| Formula | Symmetry | System | Functional | Remark | Result |
|---|---|---|---|---|---|
| ZnO | - | averaged over directions | PBEsol (partly with r2SCAN force constants) + Boltzmann transport (3- and 4-phonon scattering) | not checked against measurements | lattice thermal conductivity κ_pure at 300 K (no phonon-isotope scattering) 51.3 W/(m K) |
| AlN | - | oxygen interstitial, charge -2, no free-carrier scattering, 1e20 defects/cm³, averaged over directions | PBEsol (partly with r2SCAN force constants) + T-matrix and Boltzmann transport | the same calculation in r2SCAN missed its lab check on dopants that give free carriers; the defect's scattering is probably a little low | κ_L (300 K, massless defect, IFC perturbation only) 105 W/(m K) |
| 4H-SiC | - | substitutional indium impurity at the carbon site, 4H polytype, hexagonal (h) C site, charge +2, 3 unpaired electrons, no free-carrier scattering, 1e20 defects/cm³ | HSE06 (partly with r2SCAN force constants) + T-matrix and Boltzmann transport | the same calculation in r2SCAN missed its lab check on dopants that give free carriers; the defect's scattering is probably a little low; leaves out scattering by the defect's spin or reorientation; from a small supercell, whose images affect the defect strongly | lattice thermal conductivity perpendicular to the c axis at 300 K 152 W/(m K); lattice thermal conductivity along the c axis at 300 K 138 W/(m K) |
| AlAs | - | substitutional silicon impurity at the aluminum site, charge +1, no free-carrier scattering, 1e20 defects/cm³ | PBEsol (partly with r2SCAN force constants) + T-matrix and Boltzmann transport | the same calculation in r2SCAN missed its lab check on dopants that give free carriers | lattice thermal conductivity at 300 K with defect scattering from the mass difference only 70.5 W/(m K) |
| α-Ga2O3 | #167 | substitutional fluorine impurity at the oxygen site, charge +1, no free-carrier scattering, 1e20 defects/cm³, averaged over directions | r2SCAN + T-matrix and Boltzmann transport | this method missed its lab check on dopants that give free carriers; the defect's scattering is probably a little low | lattice thermal conductivity κ_L at 300 K including only the force-constant perturbation of the defect 15.8 W/(m K) |
| zinc-blende Ge0.5Si0.5 | - | substitutional bismuth impurity at the silicon site, ordered model, charge +1, no free-carrier scattering | HSE06 (partly with r2SCAN force constants) + T-matrix and Boltzmann transport | the same calculation in r2SCAN missed its lab check on dopants that give free carriers; from a small supercell, whose images affect the defect strongly; the real, disordered material conducts heat much less well | phononic thermal conductivity at 300 K with 1 × 10¹⁷ defects per cubic centimeter 130 W/(m K); lattice component of the thermal conductivity at 300 K with 1 × 10¹⁸ defects per cm³ 116 W/(m K); κ_L at 300 K with 1 × 10¹⁹ defects/cm³ 85.4 W/(m K); lattice thermal conductivity at 300 K for a defect concentration of 1 × 10²⁰ cm⁻³ 40.8 W/(m K); lattice thermal conductivity at 300 K for a defect concentration of 1 × 10²¹ cm⁻³ 12.9 W/(m K) |
| cubic diamond (C) | - | substitutional iodine dopant, charge +1, no free-carrier scattering | PBEsol (partly with r2SCAN force constants) + T-matrix and Boltzmann transport | the same calculation in r2SCAN missed its lab check on dopants that give free carriers; from a small supercell, whose images affect the defect strongly; the force constants are rough | phononic thermal conductivity at 300 K with 1 × 10¹⁷ defects per cubic centimeter 2270 W/(m K); lattice component of the thermal conductivity at 300 K with 1 × 10¹⁸ defects per cm³ 2050 W/(m K); κ_L at 300 K with 1 × 10¹⁹ defects/cm³ 1270 W/(m K); lattice thermal conductivity at 300 K for a defect concentration of 1 × 10²⁰ cm⁻³ 362 W/(m K) |
| rutile SnO2 | - | substitutional molybdenum impurity at the tin site, charge +2, no free-carrier scattering, 1e20 defects/cm³, averaged over directions | HSE06 (partly with r2SCAN force constants) + T-matrix and Boltzmann transport | the same calculation in r2SCAN missed its lab check on dopants that give free carriers; the defect's scattering is probably a little low; the change in the bonds probably reaches beyond the atoms calculated | κ_L (300 K, boundary MFP 20 nm) 10.0 W/(m K); κ_L (300 K, boundary MFP 100 nm) 17.1 W/(m K); κ_L (300 K, boundary MFP 1000 nm) 25.6 W/(m K) |
| alpha-Al2O3 | - | substitutional gold impurity at the aluminum site, charge -2, Au relaxed off the site, no free-carrier scattering, 1e20 defects/cm³, averaged over directions | HSE06 (partly with r2SCAN force constants) + T-matrix and Boltzmann transport | the same calculation in r2SCAN missed its lab check on dopants that give free carriers; the defect's scattering is probably a little low | κ_L (300 K, boundary MFP 20 nm) 10.1 W/(m K); κ_L (300 K, boundary MFP 100 nm) 15.1 W/(m K); κ_L (300 K, boundary MFP 1000 nm) 20.0 W/(m K) |
| Ge | - | substitutional gold dopant, charge -1, no free-carrier scattering | HSE06 (partly with r2SCAN force constants) + T-matrix and Boltzmann transport | the same calculation in r2SCAN missed its lab check on dopants that give free carriers; rough, as it's largely extrapolated to long waves; rough, as its electronic state depends on the k-points; the force constants are rough | lattice thermal conductivity at 300 K for a defect concentration of 1 × 10²¹ cm⁻³ 7.12 W/(m K) |
| rhombohedral ZnInGaO4 | #160 | substitutional boron impurity at the indium site, ordered model, neutral, B relaxed off the site, like an interstitial beside a vacancy, 1e20 defects/cm³, averaged over directions | r2SCAN + T-matrix and Boltzmann transport | this method missed its lab check; the real, disordered material conducts heat much less well | lattice thermal conductivity at 300 K with defect scattering from the mass difference only 22.9 W/(m K); lattice thermal conductivity κ_L at 300 K including only the force-constant perturbation of the defect 17.0 W/(m K) |
| MgO | Fm-3m | Sr on Mg's site, neutral, 1e20 defects/cm³ | HSE06 (partly with r2SCAN force constants) + T-matrix and Boltzmann transport | the same calculation in r2SCAN missed its lab check | lattice thermal conductivity at 300 K with defect scattering from the mass difference only 45.5 W/(m K); lattice thermal conductivity κ_L at 300 K including only the force-constant perturbation of the defect 43.7 W/(m K) |
| wurtzite BeO | P63mc | C on Be's site, charge +2, no free-carrier scattering, 1e20 defects/cm³, averaged over directions | PBEsol (partly with r2SCAN force constants) + T-matrix and Boltzmann transport | the same calculation in r2SCAN missed its lab check on dopants that give free carriers; the defect's scattering is probably a little low | lattice thermal conductivity κ_L at 300 K including only the force-constant perturbation of the defect 195 W/(m K) |
| GaAs | - | substitutional strontium impurity at the gallium site, charge -1, Sr relaxed off the site, no free-carrier scattering, 1e20 defects/cm³ | PBEsol (partly with r2SCAN force constants) + T-matrix and Boltzmann transport | the same calculation in r2SCAN missed its lab check on dopants that give free carriers; the defect's scattering is probably a little low; from a small supercell, whose images affect the defect strongly; rough, as an atom is too loosely held to be harmonic | lattice thermal conductivity κ_L at 300 K including only the force-constant perturbation of the defect 13.5 W/(m K) |
| Si | - | substitutional tantalum dopant, charge +1, Ta relaxed off the site, no free-carrier scattering, 1e20 defects/cm³ | PBEsol (partly with r2SCAN force constants) + T-matrix and Boltzmann transport | the same calculation in r2SCAN missed its lab check on dopants that give free carriers; from a small supercell, whose images affect the defect strongly | lattice thermal conductivity at 300 K with defect scattering from the mass difference only 52.4 W/(m K); lattice thermal conductivity κ_L at 300 K including only the force-constant perturbation of the defect 68.2 W/(m K) |
| zinc-blende BP | - | substitutional antimony impurity at the boron site, neutral | PBEsol (partly with r2SCAN force constants) + T-matrix and Boltzmann transport | the same calculation in r2SCAN missed its lab check; rough, as its electronic state depends on the k-points | phononic thermal conductivity at 300 K with 1 × 10¹⁷ defects per cubic centimeter 491 W/(m K); lattice component of the thermal conductivity at 300 K with 1 × 10¹⁸ defects per cm³ 464 W/(m K); κ_L at 300 K with 1 × 10¹⁹ defects/cm³ 343 W/(m K); lattice thermal conductivity at 300 K for a defect concentration of 1 × 10²⁰ cm⁻³ 128 W/(m K) |